First-principles data

gaseous Ru(PF3)5, name: pentakis(trifluorophosphine)ruthenium | ωB97M-V//ωB97X-D3(BJ) | Ru 4d AO contribution to the ionized MO (vertical ionization) 49 % | P 3p AO contribution to the ionized MO (vertical ionization) 22 % | F 2p AO contribution to the ionized MO (vertical ionization) 11 % | P 3s AO contribution to the ionized MO (vertical ionization) 10 % | vacated-MO fraction outside the free atoms' occupied AO shells (vertical ionization) 6 % | rms radius of the hole orbital for vertical ionization 1.8 Å